First-principles data

r2SCAN+rVV10 run on Pca2₁ HfO2 with La on 6.25% and Ta on 6.25% of the cation sites, (001)-oriented film at 0% biaxial strain, single Hf28La2Ta2O64 special quasirandom structure finished: average bond length of La = 2.368 Å